Calculated properties

When Ge2S3 (amorphous) is measured, the refractive index is 2.3.
Task: estimate the r2SCAN and r2SCAN+rVV10 result for Ge2S3 (Pnma, #62).
Answer: high-frequency dielectric constant ε∞ 8.95, ε_ionic 7.31, index of refraction 2.99, birefringence Δn 0.275, reflectance R (hν < Eg) 0.249 and clamped-ion polarisability 17.9 Å³ per formula unit

Q: What does HSE give for silver tantalate (R-3c, #167)?
A: The high-frequency dielectric constant ε∞ is 5.33, the index of refraction is 2.31, the birefringence Δn is 0.003, the reflectance R (hν < Eg) is 0.156 and the clamped-ion polarisability is 8.54 Å³ per formula unit.

Q: What does r2SCAN and r2SCAN+rVV10 give for RbGaS2 (C2/c)?
A: The high-frequency dielectric constant ε∞ is 4.02, the ε_ionic is 4.04, the index of refraction is 2.01, the birefringence Δn is 0.088, the reflectance R (hν < Eg) is 0.112 and the clamped-ion polarisability is 12.4 Å³ per formula unit.

Q: What does HSE give for AlAs3O9 (Cc, #9)?
A: The high-frequency dielectric constant ε∞ is 2.85, the index of refraction is 1.69, the birefringence Δn is 0.017, the reflectance R (hν < Eg) is 0.066 and the clamped-ion polarisability is 15.4 Å³ per formula unit.

Q: What does HSE give for BaCa2Y6O12 (P-6, #174)?
A: The high-frequency dielectric constant ε∞ is 3.73, the index of refraction is 1.93, the birefringence Δn is 0.028, the reflectance R (hν < Eg) is 0.101 and the clamped-ion polarisability is 34.6 Å³ per formula unit.

Task: estimate the r²SCAN result for rubidium fluorosulfite (P21/m, #11).
Answer: high-frequency dielectric constant ε∞ 2.20, ε_ionic 2.75, index of refraction 1.48, birefringence Δn 0.074, reflectance R (hν < Eg) 0.038 and clamped-ion polarisability 6.55 Å³ per formula unit

Task: estimate the HSE result for MnHf(SO4)3 (R3c, #161).
Answer: high-frequency dielectric constant ε∞ 2.46, index of refraction 1.57, birefringence Δn 0.002, reflectance R (hν < Eg) 0.049 and clamped-ion polarisability 20.2 Å³ per formula unit

Task: estimate the r2SCAN+U and HSE06 result for Cr4V2O9 (P-3c1, #165).
Answer: high-frequency dielectric constant ε∞ 5.42, ε_ionic 7.29, index of refraction 2.33, birefringence Δn 0.008, reflectance R (hν < Eg) 0.159 and clamped-ion polarisability 21.1 Å³ per formula unit